Calculated properties

La$_{2}$AuZn$_{3}$ in #69 | r2SCAN | density of states at the Fermi level 0.76 per eV per atom
KNaSnF$_{6}$ in #149 | r2SCAN | electron mass m* in the basal (ab) plane 0.74 m_e | c-axis electron effective mass 0.80 m_e
MgVO3 in Pnma | r2SCAN+U | K$_{0}$ 199 GPa
Pt$_{2}$RhSi in #12 | r2SCAN | Re(ε) at 633 nm 2.7 | ε″(633 nm) 28
Ba$_{5}$AuZn$_{4}$ in #123 | r2SCAN | density of states at the Fermi level 0.87 per eV per atom
Sr$_{2}$Cu$_{3}$ZnSn$_{4}$ in #115 | r2SCAN | free-carrier plasma frequency 5.19 eV | Fermi velocity v$_{F}$ (rms) 8.23 ×10⁵ m/s | ρ$_{0λ}$ product 15.4 ×10⁻¹⁶ Ω m² | lowest plasma frequency ω$_{p}$ 3.88 eV | ω$_{p}$,max 5.74 eV | figure of merit ρλ along the optimal transport axis 12.6 ×10⁻¹⁶ Ω m²
Sr$_{4}$Ca$_{4}$Mn$_{7}$TiO$_{24}$ in #8 | r2SCAN+U | electron effective mass 0.50 m_e
CaLaMg$_{4}$ in #216 | r2SCAN | K$_{0}$ 34 GPa
MgPd$_{4}$In in #65 | r2SCAN | average net Bader charge per Mg atom 1.60 e | average net Bader charge per Pd atom -0.54 e | average net Bader charge per In atom 0.57 e
V$_{12}$Al$_{3}$Sb in #47 | r2SCAN | saturation magnetization 0.024 T | degree of spin polarisation at the Fermi energy 0.0 %
Ni$_{2}$Rh$_{3}$Pt in #12 | r2SCAN | formation enthalpy -0.01 eV/atom
Ba3Al2P4 in C2/c | r2SCAN+rVV10 | electron effective mass 1.20 m_e
ordered AuTe0.5S0.5 in Cm, No. 8 | r2SCAN+rVV10 | Re(ε) at 633 nm 7.3 | ε″(633 nm) 20
Sc$_{5}$ZrCo$_{6}$ in #65 | r2SCAN | Sc 3d contribution to N(E$_{F}$) in states per eV per Sc atom 0.27 | Zr 4d contribution to N(E$_{F}$) in states per eV per Zr atom 0.43 | Co 3d contribution to N(E$_{F}$) in states per eV per Co atom 0.16
Tl$_{2}$BrF$_{3}$ in #12 | r2SCAN+rVV10 | calculated minimum direct band gap with spin-orbit coupling 2.05 eV
Rb$_{3}$Re$_{2}$O$_{8}$ in #166 | HSE06 | largest magnitude of the magnetisation integrated over one Re-centred atomic sphere 0.18 Bohr magnetons
Cu3Mn3Se8 in R-3m | r2SCAN | formation enthalpy -0.51 eV/atom
Sr$_{2}$Au$_{3}$Ga$_{4}$Ge in #115 | r2SCAN | imaginary dielectric function ε$_{2}$ (interband only) at 3 eV 9.8 | imaginary dielectric function ε$_{2}$ (interband only) at 5 eV 5.4
KDySiSe4 in P21 | r2SCAN+rVV10 shifted to the HSE06 gap | refractive index extrapolated to infinite wavelength 2.32 | high-frequency dielectric constant 5.40 | 589 nm refractive index 2.45 | long-wavelength refractive-index anisotropy 0.115 | birefringence at a wavelength of 589 nm 0.147 | Abbe value 14
KCo$_{2}$PdBr$_{8}$ in #2 | r2SCAN+U+rVV10 | cobalt site moment 2.54 Bohr magnetons | palladium site moment -0.47 Bohr magnetons
Sc$_{2}$TaFe in #44 | r2SCAN | D(E$_{F}$) with spin-orbit interaction 0.67 per eV per atom | cohesion energy calculated with SO coupling 4.95 eV/atom
Ti$_{3}$O$_{4}$ in #42 | r2SCAN+U | B/G 1.76 | longitudinal speed of sound 8.51 km/s | transverse sound velocity 4.84 km/s | Debye sound velocity v$_{D}$ 5.38 km/s | Debye temperature 731 K | κ$_{min}$ 2.1 W/(m·K)
Ba$_{2}$AlSbTe$_{5}$ in #36 | r2SCAN+rVV10 | electron effective mass m$_{e}$* along the a direction 0.16 m_e | c-axis electron effective mass 1.1 m_e | m$_{e}$*[010] 2.2 m_e
LiCm$_{5}$S$_{8}$ in #82 | r2SCAN | energy above the convex hull 15 meV/atom | cohesive energy (E$_{coh}$) 5.32 eV/atom | density 8.23 g/cc | total magnetization 7 μB per formula unit | spin-orbit-corrected formation energy per atom -2.151 eV/atom
CuZn$_{2}$GaSe$_{4}$ in #160 | r2SCAN | reflectance at 450 nm 22 % | reflectance at 550 nm 21 % | reflectance at 633 nm 18 % | reflectance at 650 nm 17 %
TlInRe$_{2}$O$_{8}$ in #164 | r2SCAN | average net Bader charge per Tl atom 0.90 e | average net Bader charge per In atom 0.98 e | average net Bader charge per Re atom 2.90 e | average net Bader charge per O atom -0.96 e
Bi$_{2}$MgPdO$_{6}$ in #14 | r2SCAN | formation enthalpy -1.39 eV/atom
Ni$_{3}$Ir in #25 | r2SCAN | net magnetic moment μ 0.71 μB/atom
YScPt$_{4}$Al$_{2}$ in #187 | r2SCAN | D(E$_{F}$) with spin-orbit interaction 0.49 per eV per atom | cohesion energy calculated with SO coupling 5.71 eV/atom
Sr$_{2}$CaSbO$_{6}$ in #14 | r2SCAN | elastic tensor component C$_{44}$ 56.0 GPa | elastic tensor component C$_{55}$ 49.1 GPa | elastic tensor component C$_{66}$ 60.3 GPa | elastic tensor component C$_{15}$ -1.6 GPa | elastic tensor component C$_{25}$ 10.4 GPa | elastic tensor component C$_{35}$ -12.5 GPa
FeScF$_{6}$ in #225 | r2SCAN+U | net magnetic moment μ 0.00 μB/atom
Sc6Zr2Ti in P42/mnm | r2SCAN | average net Bader charge per Sc atom 0.86 e | average net Bader charge per Zr atom -2.21 e | average net Bader charge per Ti atom -0.71 e